* reaction Ru(C2H5)Cp(CO)2* → Ru(CH3CH)Cp(CO)2* + H* on Ru(0001) precovered with 10.1 H per nm², 1.59 nm² cell: rev-vdW-DF2 (remark: this method missed its lab check on clean surfaces' barriers; the search may have missed a lower arrangement of the layer; further bonds break past the saddle) activation barrier from the adsorbed reactant 0.37 eV, energy of the transition state relative to the gas-phase reactant -2.09 eV, energy of the transition state less that on the clean surface, both relative to the gas 0.44 eV
* the reaction MoI2* → MoI* + I* on Mo(110) precovered with 10.7 N per nm², 1.12 nm² cell: RPBE//rev-vdW-DF2 (remark: the surface itself rearranges; the layer has a lower arrangement that the search missed; the barrier may be too high, as the path starts above the reactants' lowest state; the layer rearranges into a higher form than its reference, and a lower one may exist) activation barrier from the adsorbed reactant 2.18 eV